| crystal | space group | system | theory | remark | result |
|---|---|---|---|---|---|
| Ga2Al6N7P | P3m1 | Zn(Ga) defect (next to 1 N), 12.5% Zn-doped | optPBE-vdW | - | electronic DOS in a window of about ±0.4 eV centered on the Fermi energy 0.051 states/eV per atom |
| YCoBN | P4/nmm | - | r²SCAN | - | electronic DOS in a window of about ±0.4 eV centered on the Fermi energy 0.313 states/eV per atom |
| ScIr2In | P4/mmm | V(In)× defect, calculated in a cell of 32 atoms | r2SCAN+SOC | - | electronic DOS in a window of about ±0.4 eV centered on the Fermi energy 0.418 states/eV per atom |
| CaMo2O4 | Cmcm | - | OFR2 | - | electronic DOS in a window of about ±0.4 eV centered on the Fermi energy 0.298 states/eV per atom |
| Ti2SnPtSe8 | C2/m | - | rev-vdW-DF2 | - | electronic DOS in a window of about ±0.4 eV centered on the Fermi energy 0.310 states/eV per atom |
| TaNb3S8 | R3m | - | r2SCAN+rVV10 | doubtful: the cells may differ in a second way, such as a distortion that only some of them made, so their differences needn't come from the stated change | electronic DOS in a window of about ±0.4 eV centered on the Fermi energy 0.605 states/eV per atom |
| Hg2SnSiAs4 | Fmm2 | - | BEEF-vdW | - | electronic DOS in a window of about ±0.4 eV centered on the Fermi energy 0.195 states/eV per atom |
| LaIr2Ge2 | P4/nmm | V(Ge)× defect (5-fold site), calculated in a cell of 30 atoms | r2SCAN+SOC | - | electronic DOS in a window of about ±0.4 eV centered on the Fermi energy 0.513 states/eV per atom |
| PdNi2Ge2 | P1 | - | r²SCAN | - | electronic DOS in a window of about ±0.4 eV centered on the Fermi energy 0.409 states/eV per atom |
| C15 terbium dialuminide | - | - | r2SCAN+SOC | - | electronic DOS in a window of about ±0.4 eV centered on the Fermi energy 0.692 states/eV per atom; maximum spin magnetic moment on a single atom 5.982 μ_B; largest absolute orbital contribution to an atom's magnetic moment 0.399 μ_B |
| La2Au4CuGa3 | P-4m2 | - | v2-sregTM | - | electronic DOS in a window of about ±0.4 eV centered on the Fermi energy 0.564 states/eV per atom |
| V5Au | Cmmm | Au(V)× defect (site 2 of 3), calculated in a cell of 24 atoms | r²SCAN | - | electronic DOS in a window of about ±0.4 eV centered on the Fermi energy 0.980 states/eV per atom |